Computed values

[r²SCAN shifted to the HSE06 gap] Mg1 O1: direct absorption edge (α = 10 μm⁻¹) = 7.06 eV, α at 589 nm (direct transitions only) = 0.00 per μm, ideal solar cell efficiency for a 0.5 μm thick absorber with direct absorption only = 0.0 %
[DFT-HSE06] N2 O6 Zn1 in R-3: calculated minimum direct band gap = 5.47 eV, calculated band gap with SOC = 5.34 eV
[DFT-r2SCAN] KLiSO4 in P63: bulk modulus K = 40 GPa
[DFT-r2SCAN] In1 Mg2 Pd2 in Immm: R at λ = 450 nm = 46 %, R at λ = 550 nm = 54 %, R at λ = 633 nm = 62 %, R at λ = 650 nm = 65 %